DFT (r2SCAN) run on ZnB2SiO6 (space group R-3) (remark: doubtful) finished: hole mass (harmonic mean over directions) = 2.791 m_e
DFT-PBEsol run on cubic K2LiSb (space group F-43m) finished: hole mass (harmonic mean over directions) = 0.368 m_e, elastic constant C11 = 30.35 GPa, elastic constant C12 = 13.33 GPa, elastic constant C44 = -2.91 GPa
DFT-PBEsol run on cubic Ba2LuAsO6 (space group Fm-3m) (remark: doubtful) finished: hole mass (harmonic mean over directions) = 1.638 m_e
DFT (r2SCAN) run on orthorhombic Pb2CdS3 (space group Cmcm) finished: hole mass (harmonic mean over directions) = 0.397 m_e